crystal	space group	system	functional	result
trigonal ordered In0.5Ga0.5Se	P3m1	Ge_Ga (site 4 of 4), 25% Ge	PBE+D3(BJ)	cell length a 3.938 angstrom; lattice parameter c 32.56 angstrom; average of the 4 shortest interatomic distances from the doping site 2.527 angstrom; relative change in mean atomic volume 1.418 %
monoclinic Ga5N3As2	Cm	-	PBE	cell length a 6.124 angstrom; unit-cell edge length b 3.541 angstrom; lattice parameter c 14.99 angstrom; mass density 5.574 g/cm3; ⟨dNN⟩ 2.093 angstrom; average nearest-neighbor distance around N (CN = 4) 2.080 angstrom
TiSn2NbS8	P3m1	Bi substituting for Sn (site 2 of 2), 1 in 6	PBE+D3(BJ)	cell length a 3.531 angstrom; lattice parameter c 22.94 angstrom; average of the 6 shortest interatomic distances from the doping site 2.679 angstrom; relative change in mean atomic volume 1.194 %
monoclinic NbSiC2	Pm	-	r2SCAN	cell length a 5.932 angstrom; unit-cell edge length b 3.208 angstrom; lattice parameter c 12.63 angstrom; ∠(a, c) of the conventional cell 91.82 °
rhombohedral LiAgTa2O6	R3	-	PBE	cell length a 5.412 angstrom; lattice parameter c 13.98 angstrom
orthorhombic HfZrNbN3	Imm2	-	PBEsol	cell length a 3.166 angstrom; unit-cell edge length b 4.460 angstrom; lattice parameter c 9.535 angstrom; mass density 9.981 g/cm3; ⟨dNN⟩ 2.215 angstrom; smallest interatomic separation 2.191 angstrom
ScSb3Se2Te4	-	sheet	PBE	cell length a 4.162 angstrom; unit-cell edge length b 7.350 angstrom; vertical distance between the top and bottom atoms 7.093 angstrom
trigonal Ga2CS	P3m1	Si_Ga (3-fold site), under +2% of biaxial strain in the (0001) plane (on the ordered crystal's own axes), 1 in 18	PBE	cell length a 3.607 angstrom; lattice parameter c 6.194 angstrom; average of the 3 shortest interatomic distances from the doping site 1.952 angstrom; relative change in mean atomic volume 0.118 %